Calculated properties

r²SCAN run on intermetallic La₂Fe₃(101̄0) in #164, slab thickness = 3.5 Å finished: computed bandgap = 0.00 eV
PET-OMat-S (machine-learned potential) run on ordered In₀.₆Al₀.₄Sb in #160 finished: ΔE_f = -0.11 eV atom⁻¹
PBEsol run on 2H-WSe2 in P63/mmc, Lu substituting for W, 1 in 8 (remark: doubtful: it includes the strain energy of another functional's geometry) finished: substitution energy E_sub = 0.10 eV
PBEsol run on Sr2ZrTiO6 in C2/m, neutral Zr vacancy, 40-atom cell, from the pure elements finished: ΔE_f = 15.90 eV